DFT results

Hf2ON2 (space group P1); r2SCAN; bulk modulus B_0: 226 GPa
Hf2Ni2Ga (space group Cmmm); r2SCAN; principal EFG component V_zz at the Hf site: -7.77 ×10²¹ V/m²; (V_xx − V_yy)/V_zz at the Hf site: 0.33; absolute value of eQV_zz/h at the hafnium nucleus: 633 MHz; highest ν_NQR(Hf): 134 MHz; principal EFG component V_zz at the Ni site: 7.08 ×10²¹ V/m²; (V_xx − V_yy)/V_zz at the Ni site: 0.10
Rb2HgV2O7 (space group R-3m); r2SCAN; E above hull: 57 meV/atom; cohesive energy per atom: 4.73 eV per atom; calculated density: 4.12 g/cc; heat of formation with spin-orbit effects included: -2.126 eV per atom
V2WMo3 (space group Cmmm); r2SCAN; imaginary part of the dielectric constant due to interband transitions at 3 eV: 22; imaginary part of the dielectric constant due to interband transitions at 5 eV: 17
Ca2Lu2Sn2O (space group I4/mmm); r2SCAN; plasma frequency: 1.23 eV; rms electron group velocity at E_F: 4.70 ×10⁵ m/s; figure of merit ρ_0λ: 169 ×10⁻¹⁶ Ω m²; ω_p,min: 0.88 eV; ω_p,max: 1.37 eV; ρ × λ (best axis): 140 ×10⁻¹⁶ Ω m²
Ca2CuAu7 (space group P-4m2); r2SCAN; width of the energy range where the principal components of Re ε differ in sign: 0.00 eV; mean interband ε″ (800–2500 nm): 28
MgCr6Ge6 (space group Amm2); r2SCAN; volume: 15 Å3/atom
Y6Si2AsTe3 (space group C2/m); r²SCAN+rVV10; minimum Y–Si interatomic distance: 2.83 Å; minimum Y–As interatomic distance: 2.89 Å; minimum Y–Te interatomic distance: 3.12 Å
NiVAsO6 (space group P-31c); r²SCAN+U; E above hull: 76 meV/atom; calculated density: 5.25 g/cc
ScOs3B4 (space group Cmcm); r2SCAN; DOS at the Fermi level (SOC included): 0.21 per eV per atom; binding energy per atom relative to free atoms (SOC included): 7.00 eV per atom
C24H24MnN6O8S2 (space group P-1); r²SCAN+rVV10; absolute value of eQV_zz/h at the sulfur nucleus: 4.42 MHz; highest ν_NQR(S): 2.36 MHz
SrCdB2O5 (space group C2/c); r2SCAN; shear modulus G: 37.0 GPa; elastic modulus: 98.0 GPa; Poisson ratio: 0.33; calculated density: 4.68 g/cc; incompressibility K: 92.8 GPa; universal anisotropy: 0.53
BiPt2Te3 (space group P-3m1); r²SCAN+rVV10; computed band-gap energy (incl. SOC): 0.00 eV
La2GeSb (space group Cmcm), 121Sb Mössbauer spectroscopy; r²SCAN+rVV10; Sb isomer shift relative to InSb: 0.98 mm/s; Sb Mössbauer quadrupole coupling constant e²qQ: -0.20 mm/s; principal EFG component V_zz at the Sb site: 0.45 ×10²¹ V/m²; (V_xx − V_yy)/V_zz at the Sb site: 0.13
RbWOBr4 (space group C2/m); r²SCAN+U+rVV10; volume: 27 Å3/atom
Cs3AgS2 (space group R-3c); r²SCAN+rVV10; valence-band hole effective mass within the ab plane: 2.9 m₀; c-axis hole mass m_h,c: 2.7 m₀
Ca2PdPt3Zn4 (space group P-4m2); r2SCAN; principal EFG component V_zz at the Ca site: 0.93 ×10²¹ V/m²; (V_xx − V_yy)/V_zz at the Ca site: 0.44; absolute value of eQV_zz/h at the calcium nucleus: 0.915 MHz; highest ν_NQR(Ca): 0.192 MHz; principal EFG component V_zz at the Pd site: 9.68 ×10²¹ V/m²; (V_xx − V_yy)/V_zz at the Pd site: 0.00
C8H14N4NiO8 (space group C2/c); r²SCAN+rVV10; principal EFG component V_zz at the Ni site: -1.02 ×10²¹ V/m²; (V_xx − V_yy)/V_zz at the Ni site: 0.18; absolute value of eQV_zz/h at the nickel nucleus: 4.01 MHz; highest ν_NQR(Ni): 2.01 MHz
ZnS (space group P3m1); r2SCAN; valence-band hole effective mass within the ab plane: 1.1 m₀; c-axis hole mass m_h,c: 1.6 m₀; vs expt.: ZnS (wurtzite, P63mc): hole mass = 1.4 m_e (along c); ZnS (α, P63mc): hole mass = 0.5 m_e (in the basal plane)
MnCrO4 (space group Cmcm); r²SCAN+U; hole effective density of states (Nv) at 300 K: 4.2e+19 cm^-3; energy separation to the next valence band of the same spin: 0.22 eV; ΔE to VB top of opposite spin: 1.92 eV
BaZrN2 (space group I-42d); r²SCAN shifted to the HSE06 gap; n_∞: 2.47; electronic contribution to the dielectric constant: 6.08; refractive index at 589 nm: 2.62; Δn(λ → ∞): 0.111; Δn at 589 nm: 0.130; constringence: 12
CaMg14MnO16 (space group Pmmm); r²SCAN+U; magnetic moment per atom: 0.0 Bohr magnetons per atom
ZrCuGa5 (space group P4/mmm); r2SCAN; Ga 4p orbital occupancy per atom: 2.1; barycentre of the filled part of the Ga 4p band referenced to the Fermi energy: -4.28 eV
C4H4N4O2Zn (space group P2_1/c); r²SCAN+rVV10; Pugh ratio (K/G): 1.85; longitudinal elastic wave velocity (v_l): 3.74 km s⁻¹; shear-wave speed c_s: 2.10 km s⁻¹; mean sound velocity v_m: 2.33 km s⁻¹; Debye temperature θ_D: 325 K; minimum lattice thermal conductivity: 0.96 W m-1 K-1
chalcopyrite ZnSiP2 (space group I-42d); r2SCAN; electron DOS effective mass: 0.51 m₀; effective density of states in the conduction band at 300 K: 9.2e+18 cm^-3; energy offset of the second conduction band from the first: 0.24 eV; valence-band hole effective mass: 0.46 m₀; density-of-states mass m_d* for holes: 0.52 m₀; hole effective density of states (Nv) at 300 K: 9.3e+18 cm^-3; vs expt.: hole mass = 0.4 m_e (300 K, Hall effect)
CaZn2As2 (space group P-3m1); r2SCAN; valence-band hole effective mass within the ab plane: 0.28 m₀; c-axis hole mass m_h,c: 0.59 m₀
TiCrAs (space group P-62m); r2SCAN; unscreened Drude plasma energy: 2.00 eV; minimum Drude plasma frequency over polarization directions: 1.64 eV; energy of the lowest-lying plasmon: 20.65 eV; solar absorptivity of the opaque material: 46 %; visible light transmittance of a 10 nm film: 20 %; width of the energy range where the principal components of Re ε differ in sign: 0.00 eV
TlTiSnCl6 (space group C2/c); r²SCAN+U+rVV10; VBM offset between the two spin channels: 0.76 eV; fully spin-polarised energy range at the bottom of the conduction band: 0.61 eV
La2NiSiI2 (space group P3m1); HSE06; computed minimum direct band gap: 0.80 eV; computed band-gap energy (incl. SOC): 0.50 eV; computed smallest direct gap including spin–orbit coupling (SOC): 0.79 eV
BaF2 (space group P-62m); r²SCAN shifted to the HSE06 gap; n_∞: 1.56; electronic contribution to the dielectric constant: 2.43; refractive index at 589 nm: 1.57; Δn(λ → ∞): 0.009; Δn at 589 nm: 0.009; constringence: 90; vs expt.: BaF2 (Fm-3m): electronic permittivity = 2.1; BaF2 (cubic, Fm-3m): refractive index = 1.475 (at 589 nm)
K3MnZr2Te6 (space group C2/m); r²SCAN+rVV10; b-axis hole effective mass: 0.88 m₀; m_h* (2° from a*): 10 m₀; hole effective mass at 2° from the c axis: 34 m₀
RbTl2SbO4 (space group Cm); r2SCAN; volume: 23 Å3/atom